First-principles data

TaUO<sub>5</sub>F in P-1, orbitals: F O Ta U by r2SCAN+rVV10 -> Ta-d weight at the VBM (freestanding layer) 0.0 %, U s-orbital character of the VBM in the freestanding monolayer 0.0 %, U-d weight at the VBM (freestanding layer) 0.0 %, share of U f at the top of a free layer's filled states 26 %, proportion of fluorine s states at the bottom of the conduction band of a free-standing single layer 0.0 %, F p contribution to the monolayer conduction band minimum 0.0 %